ordered Sr0.75Ca0.25Se in No. 123 was studied in r²SCAN+rVV10, where its elastic constant C11 equals 88.1 GPa, its elastic constant C12 equals 40.2 GPa, its elastic constant C13 equals 15.7 GPa, its elastic constant C33 equals 114 GPa, its elastic constant C44 equals 24.1 GPa and its elastic constant C66 equals 48.6 GPa.
Ca4RhGa in No. 15 was studied in r²SCAN, where its elastic constant C46 equals 4.5 GPa.
Within r²SCAN, Sc3MgZr2 in No. 123 is found to have an elastic constant C11 of 115 GPa, an elastic constant C12 of 22.1 GPa, an elastic constant C13 of 48.9 GPa, an elastic constant C33 of 81.0 GPa, an elastic constant C44 of 46.5 GPa and an elastic constant C66 of 15.1 GPa.
Mn3Si2Te6 in No. 163 was studied in r²SCAN+rVV10, where its elastic constant C11 equals 87.6 GPa, its elastic constant C12 equals 27.3 GPa, its elastic constant C13 equals 20.8 GPa, its elastic constant C33 equals 53.5 GPa, its elastic constant C44 equals 21.8 GPa and its elastic constant C15 equals 3.7 GPa.